Calculated properties

1. (111) face of molybdenum with one magnesium atom incorporated substitutionally in its first atomic layer: rev-vdW-DF2 signed vertical distance of Mg above the clean slab's top atoms 0.48 Å, displacement Δr of Mg from its nominal lattice site 0.48 Å, nearest-neighbor Mg–Mo distance 2.87 Å, net Bader charge of Mg 1.17 e, maximum atomic displacement d$_{max}$ in the host 0.08 Å